Calculated properties

1. ZrMn2Cu3 (P4/mmm): r2SCAN meta-GGA electronic density of states near the Fermi level (within about 0.4 eV) 0.758 states/eV per atom, spin polarization near the Fermi level 2.08 %, largest local spin magnetic moment μ$_{spin}$ 3.752 Bohr magnetons
2. chromium aluminum boride Cr$_{3}$Al$_{2}$B$_{2}$ (No. 65), (001)-plane biaxial strain: +1%: r2SCAN meta-GGA (remark: not the ground state) magnetization M 0.5 Bohr magnetons per atom
3. intermetallic NbNi$_{5}$ (No. 216): rev-vdW-DF2 electronic density of states near the Fermi level (within about 0.2 eV) 0.771 states/eV per atom
4. intermetallic Sc$_{4}$FeIr (No. 123): r2SCAN meta-GGA (remark: doubtful: it includes the strain energy of another functional's geometry) E$_{form}$ -0.4 eV atom⁻¹
5. VAl4 (I4/m): HSE06 hybrid DFT (remark: without LO-TO splitting) highest optical phonon frequency at Γ 370 cm⁻¹
6. tin(II) bromide (SnBr$_{2}$) (No. 62): revTPSS (remark: doubtful: it includes the strain energy of another functional's geometry) E$_{form}$ -0.9 eV atom⁻¹ [expt.: formation enthalpy = -62.15 kcal/mol, or -0.8984 eV/atom (298 K)]
7. magnesium bismuth oxide MgBi$_{2}$O$_{6}$ (No. 12): r2SCAN meta-GGA median optical excitation energy 4.008 eV
8. CuAl3P2Te2 (P-4m2): PBEsol+U+SOC effective mass of electrons 0.40 m_e
9. CaAg2SnSe4 (I-42m), on the lattice of CaAg2SnS4: PBEsol+D3 calculated lowest direct bandgap 0.915 eV
10. AsTe$_{2}$ (No. 12): DFT-LDA (remark: doubtful: the gap is so narrow that the bands may be crossed or inverted) calculated lowest direct bandgap 0.240 eV
11. intermetallic Mn$_{2}$NiAl$_{3}$ (No. 123): PBEsol+DMFT maximum long-time d-shell magnetic moment in the paramagnetic phase 2.491 Bohr magnetons, highest instantaneous on-site magnetic moment of the d electrons 2.922 Bohr magnetons
12. Au$_{3}$AsSeS$_{2}$ (No. 8): r2SCAN meta-GGA (remark: doubtful: it includes the strain energy of another functional's geometry) E$_{form}$ 0.0 eV atom⁻¹